First-principles data

RPBE ΔSCF on r2SCAN+rVV10 geometries gives a C atom (in C2H5Zn; bonded to 2 H, C and Zn) of reacted ZnEt2 (split into C2H5Zn (on Co and Si) and C2H5 (on Si)) on CoSi$_2$(111) (bare, Si-Co-Si termination) (areal coverage of 0.91 per square nanometer) (remark: its lab check passed, but had no case like this; other products may be lower) a core-level C 1s binding energy (from the Fermi level, calibrated to one measured line) of 282.68 eV.

r2SCAN ΔSCF on r2SCAN+rVV10 geometries gives a C atom (in C4H8O; bonded to 3 H and C) of reacted butanal (inserted into a surface Si-O bond) on amorphous SiO$_2$ with a surface OH density of 4.1 nm⁻² (areal coverage of 0.69 per square nanometer) (remark: its lab check passed, but had no case like this; one small patch, and a learned potential made the glass; the surface is metastable, as it has a lower form; other products may be lower) a core-level C 1s binding energy (from the vacuum level of the adsorbate-free surface, calibrated to one measured line) of 290.26 eV.